Computed values

the gas-phase dissociative electron attachment e⁻ + Si(OMe)3(OEt) → Si(OMe)3 + OEt⁻ was studied in ωB97M-V//ωB97X-D3(BJ) (remark: not checked against measurements), where its thermochemical threshold energy at 0 K equals 3.80 eV. A Ga atom (bonded to 4 O; 3.73 Å from the defect) at an O vacancy holding two H (charge +2; as one H on metal and a hydroxyl; the missing O was bonded to 1 In and 2 Ga; nearest metals Ga at 1.9 Å, Ga at 2.1 Å, In at 2.3 Å, Zn at 2.9 Å and Zn at 3.1 Å) in amorphous form of InGaZnO4 was studied in r2SCAN (remark: not checked against measurements; a learned potential made the glass; includes a lasting rearrangement of the glass; without the cell's charged background, about 0.2 eV higher per unit of positive charge; with the core hole its sign may differ), where its initial-state Ga 1s binding-energy shift (relative to its element's mean in the defect-free film) equals 0.20 eV and its initial-state Ga 1s binding-energy shift (relative to the same atom without the defect) equals 0.06 eV. the reaction HfCl3(NH3)(g) → HfCl2(NH3)(g) + Cl(g) was studied in r2SCAN-D4//ωB97X-D3(BJ) (remark: not checked against measurements), where its bond dissociation energy at 0 K equals 5.49 eV. Within r2SCAN-D4//ωB97X-D3(BJ), the dissociative attachment process e + CF3CHF → H + CF3CF⁻ in the gas phase (parent molecule: 1,2,2,2-tetrafluoroethyl radical) (remark: not checked against measurements) is found to have a thermochemical threshold energy at 0 K of 2.30 eV.